{"formula": "KCoB4O6F3", "sg": "P2_1/c", "xc": "r2SCAN+U", "field gradient Vzz (K) [×10²¹ V/m²]": 1.28, "field gradient's asymmetry (K)": 0.86, "quadrupole coupling size (K) [MHz]": 1.87, "highest NQR line (K) [MHz]": 1.04, "field gradient Vzz (Co) [×10²¹ V/m²]": 9.71, "field gradient's asymmetry (Co)": 0.30}
{"formula": "SbS2", "sg": "C2/m", "xc": "r2SCAN+rVV10 shifted to the HSE06 gap", "refractive index at long wavelengths": 3.26, "electronic permittivity": 10.6, "refractive index at 589 nm": 4.04, "birefringence at long wavelengths": 0.582, "birefringence at 589 nm": 1.264, "onset of direct absorption at 1 per μm [eV]": 2.10}
{"formula": "C10H4N2S2", "sg": "P-1", "xc": "r2SCAN with spin–orbit coupling", "valence spin splitting [meV]": 0.00, "valence spin splitting coefficient α [eV Å]": 0.00, "conduction spin splitting [meV]": 0.00, "conduction spin splitting coefficient α [eV Å]": 0.00}
{"formula": "Cs2P2S6", "sg": "Immm", "xc": "GW (G0W0@r2SCAN)", "calculated band gap [eV]": 3.96}